Computed values

## amorphous-phase InGaZnO4, Zn atom (neighbours O at 1.90, 1.99 and 1.99 Å; nearest metal Zn at 2.65 Å; 1.78 Å from the defect) at an O vacancy (charge +1; the missing O was bonded to 1 Ga and 3 Zn; nearest metals Zn at 1.8 Å, Zn at 1.9 Å, Zn at 2.6 Å, Ga at 3.0 Å and In at 3.4 Å)
HSE06 on r²SCAN geometries results
remark: a learned potential made the glass; this form is never the stable one in HSE06
site-projected s spin magnetisation (PAW sphere): 0.052 electrons
on-site p spin magnetisation within the PAW radius: 0.050 electrons
d spin density integrated over the atom's PAW sphere: 0.009 electrons